Within r²SCAN, O on N's site next to a vacancy of N in beta-Si3N4 (space group P63/m) (on the N site with 3 Si neighbours at a mean 1.73 Å and the N site with 3 Si neighbours at a mean 1.74 Å, net spin 1 μB at charge -1 and 0 μB at charge -2) (remark: such energies were too low in their lab check) is found to have a vertical emission energy if radiative (electron capture at charge -1) of 0.54 eV, a vertical photoionization energy (electron release from charge -2) of 2.36 eV, a vertical emission energy if radiative (hole capture at charge -2) of 2.63 eV and a vertical photoionization energy (hole release from charge -1) of 4.45 eV.

Within HSE06 on r2SCAN geometries, an In atom (bonded to 5 O; to 6 O without the defect; 2.33 Å from the defect) at an O vacancy (charge +2; the missing O was bonded to 1 In and 2 Ga; nearest metals Ga at 2.1 Å, Ga at 2.2 Å, In at 2.3 Å, Ga at 3.2 Å and In at 3.5 Å) in amorphous In-Ga-O with In:Ga = 2:1 (remark: such values missed their lab check, which had only other elements; a learned potential made the glass) is found to have a quadrupole coupling C_Q of ¹¹⁵In of 334 MHz.

The reaction NH3(g) + CH3* → NH2* + CH4(g) (exchange with a surface group; the molecule's H atom bonds to the surface group's C atom, and the rest of the molecule stays on the surface) at a surface Ga atom on otherwise clean GaN(10-10) at ε_∥ = +1.5% (N-H at a neighbouring site, 1.35 nm² periodic surface cell) was studied in rev-vdW-DF2//r2SCAN+rVV10 (remark: not checked against measurements), where its activation barrier (from the adsorbed state) equals 1.56 eV, its transition-state energy (relative to the separated reactants) equals 0.08 eV and its reverse barrier (from the adsorbed products) equals 0.24 eV.

layered hexagonal (held flat) AlN with Sr on 12.5% of the cation sites and Ti on 12.5% of the cation sites (stress-free, one quasi-random Al36Sr6Ti6N48 cell) was studied in HSE06 on r2SCAN+rVV10 geometries (remark: not checked against measurements), where its highest filled level relative to the wurtzite phase's (aligned at the anions) equals -0.36 eV and its lowest empty level relative to the wurtzite phase's (aligned at the anions) equals 0.14 eV.